formula  symmetry  functional  reflectance at 58.4 nm by TDDFT [%]  reflectance at 30.4 nm by TDDFT [%]  depth of absorption at 58.4 nm by TDDFT [nm]  depth of absorption at 30.4 nm by TDDFT [nm]
ReRuOs2  P-6m2  DFT-r2SCAN  42.0  1.01  3.6  23.3